[r²SCAN] orthorhombic Ta3O7F in Cmmm, #65: K/μ = 1.99, longitudinal elastic wave velocity (v_l) = 7.11 km s⁻¹, transverse speed of sound = 3.90 km s⁻¹, Debye sound velocity v_D = 4.35 km s⁻¹, Debye temperature = 564 K, lower limit of lattice thermal conductivity = 1.6 W m-1 K-1
[r²SCAN] orthorhombic chromium germanide CrGe2 in Pnma, #62: number of 3d electrons per chromium atom in filled states = 5.2, occupied Cr 3d band center relative to the Fermi level = -1.93 eV, number of 4s electrons per germanium atom in filled states = 1.4, occupied Ge 4s band center relative to the Fermi level = -8.48 eV, number of 4p electrons per germanium atom in filled states = 2.7, occupied Ge 4p band center relative to the Fermi level = -3.81 eV
[r²SCAN] orthorhombic intermetallic ZnGa3Al4 in Pmna, #53: minimum Ga–Al interatomic distance = 2.80 angstrom, minimum Zn–Ga interatomic distance = 2.82 angstrom, shortest Al–Al distance = 2.83 angstrom
[HSE06] trigonal Gd2CoSiI2 in P3m1, #156: calculated energy band gap = 0.00 eV
[r2SCAN+rVV10] tetragonal strontium hexafluorophosphate in P-4m2, #115: electron effective mass for density of states calculations = 0.64 m0, conduction band effective density of states N_c at 300 K = 1.3e+19 cm^-3, energy separation to the next conduction band = 1.68 eV, effective mass of holes = 6.7 m0, valence band DOS mass = 11 m0, effective density of states at the valence band edge at 300 K = 8.9e+20 cm^-3
[r²SCAN] triclinic barium oxalate in P-1, #2: minimum C–O interatomic distance = 1.25 angstrom, minimum Ba–O interatomic distance = 2.73 angstrom
[r2SCAN+rVV10 shifted to the HSE06 gap] C7H14INaO6 in C2221: n_a(589 nm) = 1.62, index of refraction for b-polarized light (589 nm) = 1.61, n (E ∥ c, λ = 589 nm) = 1.63
[r²SCAN] cubic iridium oxide in Pa-3, #205: EFG tensor eigenvalue V_zz for O = -10.1 ×10²¹ V/m², EFG asymmetry parameter η at the O site = 0.00, O quadrupolar coupling magnitude = 6.27 MHz, highest O NQR frequency = 1.88 MHz